Calculated properties

Within PET-OMat-S (machine-learned potential), CaFeCoBi2 in I-4m2 (remark: without LO-TO splitting) is found to have a highest-frequency Γ mode without LO–TO splitting of 205 cm⁻¹.

Al₂GaInO₆ in R3, #146 was studied in revPBE+D3(BJ) (remark: without LO-TO splitting), where its highest-frequency Γ mode without LO–TO splitting equals 697 cm⁻¹.